Computed values

At the transition-state theory on r2SCAN+rVV10 level, the reaction MoO2Cl2 → MoO2Cl* + Cl* at a full inhibitor layer of butanethiol (bound by BuSH → C4H9S* + ½ H2; 5.7 per nm²) on Ru(0001)-(2×2)-O (0.25 ML, hcp sites) (10 Pa gas pressure, 1.76 nm² cell) (remark: not checked against measurements; from a constrained structure, not a true saddle; the inhibitors move aside, over an unknown barrier; the top may be a constrained point on the way into the layer; with estimated vibrations) shows a log10 of the prefactor of the reaction from the adsorbed state in s⁻¹ (400 °C) of 12.8 and a log10 of the rate constant of the reaction from the adsorbed state in s⁻¹ (400 °C) of 0.6.

At the transition-state theory on r2SCAN+rVV10 level, the reaction [CH3O]* + Mo(cht)(CO)3 → [CH3O]Mo(cht)(CO)2* + CO (Mo(cht)(CO)3 = tricarbonyl(cycloheptatriene)molybdenum) at a full inhibitor layer of trimethoxy(propyl)silane (bound by Si(nPr)(OMe)3 → SiC5H13O2* + CH3O*; 1.7 per nm²) on bare TiN(100) (1.78 nm² cell, gas at 10 Pa) (remark: not checked against measurements; a spectator ligand has slipped on or left its metal; an unconfirmed saddle; with estimated vibrations) shows a log10 of the prefactor of the reaction from the adsorbed state in s⁻¹ (250 °C) of 13.1 and a log10 of the rate constant of the reaction from the adsorbed state in s⁻¹ (250 °C) of -6.7.

According to transition-state theory on r2SCAN+rVV10, the reaction HfCl4 → HfCl3* + Cl* at a full inhibitor layer of p-toluidine (bound by toluidine → C7H8N* + ½ H2; 4.0 per nm²) on bare Cu(111) (1.48 nm² cell, gas at 10 Pa) (remark: not checked against measurements; from a constrained structure, not a true saddle; the inhibitors move aside, over an unknown barrier; the top may be a constrained point on the way into the layer; with estimated vibrations) has a log10 of the prefactor of the reaction from the adsorbed state in s⁻¹ (250 °C) of 13.1 and a log10 of the rate constant of the reaction from the adsorbed state in s⁻¹ (250 °C) of 3.2.

At the transition-state theory on r2SCAN+rVV10 level, the reaction Hf(MeCp)2Me2 → C14H19Hf* + H* (by C-H scission; Hf(MeCp)2Me2 = dimethylbis(methylcyclopentadienyl)hafnium) at a full inhibitor layer of butanethiol (bound by BuSH → C4H9S* + ½ H2; 6.1 per nm²) on bare W(110) (1.48 nm² cell, gas at 10 Pa) (remark: not checked against measurements; from a constrained structure, not a true saddle; the inhibitors move aside, over an unknown barrier; with estimated vibrations) shows a log10 of the prefactor of the reaction from the adsorbed state in s⁻¹ (250 °C) of 11.3 and a log10 of the rate constant of the reaction from the adsorbed state in s⁻¹ (250 °C) of -51.8.

At the transition-state theory on r2SCAN+rVV10 level, the reaction O-H* + GaCl3 → O-GaCl2* + HCl at a full inhibitor layer of (dimethylamino)trimethylsilane (bound by SiMe3(NMe2) + H* → SiC3H9* + C2H7N; 2.5 per nm²), less one molecule per cell, on amorphous HfO<sub>2</sub> film surface with an areal OH density of 6.7/nm² (10 Pa gas pressure, 1.19 nm² cell) (remark: not checked against measurements; from a constrained structure, not a true saddle; one patch of a glass that a learned potential made; the true top may be higher; with estimated vibrations) shows a log10 of the prefactor of the reaction from the adsorbed state in s⁻¹ (250 °C) of 13.1.